Computed values

crystal & system & functional & remark & result \\
\hline
clean Si(100)-p(2×2) with buckled dimers & surface Si atom (bonded to 3 Si, and to S of the adsorbate; 0.4 Å below the adsorbate-free surface's top heavy atom) beside reacted SF6 (split into F3S (on Si) and 3 × F (on Si)), coverage 0.85 per nm² & PBEsol ΔSCF on r2SCAN+rVV10 geometries & its lab check passed, but had no case like this; other products may be lower & Si 2p3/2 XPS binding energy referred to the vacuum level of the surface before adsorption and calibrated to a single measured peak 104.94 eV; Si 2p3/2 CLS relative to the substrate component 0.60 eV \\
Rh(cyclo[CCHCHCHCH])(cod) adsorbed on Rh(211) & cod: 1,5-cyclooctadiene & rev-vdW-DF2 & this method missed its lab check & formation energy, ΔE$_{form}$, using solid Rh, CH$_4$ gas and H$_2$ gas as references 10.19 eV \\